{"compound": "barium gallium arsenide (BaGa2As2)", "space_group": "P21/c, No. 14", "method": "DFT-PBEsol", "shortest distance from As to its first shell of neighbours [Å]": 2.514, "longest distance from As to its first shell of neighbours [Å]": 2.565}
{"compound": "Al4PAs2Sb", "space_group": "Pm, No. 6", "method": "DFT-PBEsol", "shortest distance from As to its first shell of neighbours [Å]": 2.445, "longest distance from As to its first shell of neighbours [Å]": 2.491}
{"compound": "Al4P3As", "space_group": "Cm, No. 8", "method": "DFT-r2SCAN", "shortest distance from As to its first shell of neighbours [Å]": 2.428, "longest distance from As to its first shell of neighbours [Å]": 2.446}
{"compound": "MnVAs2Br2", "space_group": "Pm", "method": "DFT-PBEsol", "shortest distance from As to its first shell of neighbours [Å]": 2.373, "longest distance from As to its first shell of neighbours [Å]": 2.422}
{"compound": "indium aluminum arsenide (In2Al3As5)", "space_group": "C2, No. 5", "method": "DFT-PBEsol", "shortest distance from As to its first shell of neighbours [Å]": 2.456, "longest distance from As to its first shell of neighbours [Å]": 2.635}
{"compound": "Ga5AlP4As2", "space_group": "Cm, No. 8", "method": "DFT-PBEsol", "shortest distance from As to its first shell of neighbours [Å]": 2.425, "longest distance from As to its first shell of neighbours [Å]": 2.444}
{"compound": "In5P3As2", "space_group": "Cm, No. 8", "method": "DFT-r2SCAN", "shortest distance from As to its first shell of neighbours [Å]": 2.626, "longest distance from As to its first shell of neighbours [Å]": 2.640}
{"compound": "LiCu4PAs2", "space_group": "P4/mmm", "system": "at 4 GPa", "method": "DFT-PBEsol", "remark": "doubtful", "shortest distance from As to its first shell of neighbours [Å]": 2.378}
{"compound": "manganese iron gallium arsenide (MnFeGaAs)", "space_group": "P21, No. 4", "method": "DFT-PBEsol", "shortest distance from As to its first shell of neighbours [Å]": 2.322, "longest distance from As to its first shell of neighbours [Å]": 2.996}
{"compound": "Ga2Al2N3As", "space_group": "Cm, No. 8", "method": "DFT-PBE", "shortest distance from As to its first shell of neighbours [Å]": 2.292, "longest distance from As to its first shell of neighbours [Å]": 2.307}
{"compound": "Ca2Mg4AsBi3", "space_group": "Cm, No. 8", "method": "DFT-PBE", "shortest distance from As to its first shell of neighbours [Å]": 2.716, "longest distance from As to its first shell of neighbours [Å]": 2.783}
{"compound": "In4NPAs2", "space_group": "Cm", "method": "DFT-PBEsol", "shortest distance from As to its first shell of neighbours [Å]": 2.557, "longest distance from As to its first shell of neighbours [Å]": 2.682}
{"compound": "Ga3AlAs4", "space_group": "Pm", "method": "DFT-PBEsol", "shortest distance from As to its first shell of neighbours [Å]": 2.454, "longest distance from As to its first shell of neighbours [Å]": 2.473}
{"compound": "WAs2O7", "space_group": "P21/c, No. 14", "method": "DFT (LDA)", "shortest distance from As to its first shell of neighbours [Å]": 1.692, "longest distance from As to its first shell of neighbours [Å]": 2.322}
{"compound": "silver copper manganese arsenide (AgCuMn2As2)", "space_group": "Pm, No. 6", "method": "DFT-PBE", "shortest distance from As to its first shell of neighbours [Å]": 2.416, "longest distance from As to its first shell of neighbours [Å]": 2.856}
{"compound": "In4P2AsSb", "space_group": "Pm, No. 6", "method": "DFT-r2SCAN", "shortest distance from As to its first shell of neighbours [Å]": 2.616, "longest distance from As to its first shell of neighbours [Å]": 2.698}
{"compound": "niobium molybdenum arsenide (NbMo3As4)", "space_group": "Pm, No. 6", "method": "DFT-PBEsol", "shortest distance from As to its first shell of neighbours [Å]": 2.500, "longest distance from As to its first shell of neighbours [Å]": 2.975}
{"compound": "aluminum indium arsenide (AlIn5As6)", "space_group": "Cm, No. 8", "method": "DFT-PBEsol", "shortest distance from As to its first shell of neighbours [Å]": 2.478, "longest distance from As to its first shell of neighbours [Å]": 2.648}
{"compound": "SbNb2AsO10", "space_group": "Pm, No. 6", "method": "DFT-r2SCAN", "shortest distance from As to its first shell of neighbours [Å]": 1.714, "longest distance from As to its first shell of neighbours [Å]": 2.038}
{"compound": "In5N2As3", "space_group": "C2, No. 5", "method": "DFT-PBEsol", "shortest distance from As to its first shell of neighbours [Å]": 2.606, "longest distance from As to its first shell of neighbours [Å]": 2.644}
{"compound": "InAlAsSb", "space_group": "Pm, No. 6", "method": "DFT-r2SCAN", "shortest distance from As to its first shell of neighbours [Å]": 2.477, "longest distance from As to its first shell of neighbours [Å]": 2.701}
{"compound": "In2Ga3AlAs6", "space_group": "Cm", "method": "DFT-PBEsol", "shortest distance from As to its first shell of neighbours [Å]": 2.427, "longest distance from As to its first shell of neighbours [Å]": 2.624}
{"compound": "Bi4AsTe4Cl", "space_group": "C2/m, No. 12", "method": "PBE+D3(BJ)", "shortest distance from As to its first shell of neighbours [Å]": 3.012, "longest distance from As to its first shell of neighbours [Å]": 3.023}
{"compound": "InGa7P5As3", "space_group": "Cm, No. 8", "method": "DFT-PBE", "shortest distance from As to its first shell of neighbours [Å]": 2.475, "longest distance from As to its first shell of neighbours [Å]": 2.507}